Computed values

ZrU5C3 [P3m1]
functional: r2SCAN meta-GGA
remark: the magnetic order is undecided
net moment: 0.00 μB per atom

BaTeSe [Ima2]
functional: r2SCAN meta-GGA
net moment: 0.00 μB per atom

MnHfTaO6 [Fdd2]
functional: DFT (PBE)
net moment: 0.00 μB per atom

LiPO3 [Pbcn]
functional: HSE06 hybrid DFT
net moment: 0.00 μB per atom

MnHgNaF6 [P2_1]
functional: r2SCAN+U+rVV10
remark: the magnetic order is undecided
net moment: 0.44 μB per atom

NiMnThGe2 [I-4m2]
functional: DFT (PBE)
net moment: 0.70 μB per atom

TeSeO4 [Ima2]
functional: r2SCAN meta-GGA
net moment: 0.00 μB per atom

Ba3Ni2Tc2O12 [R3m]
functional: r2SCAN+U
net moment: 0.00 μB per atom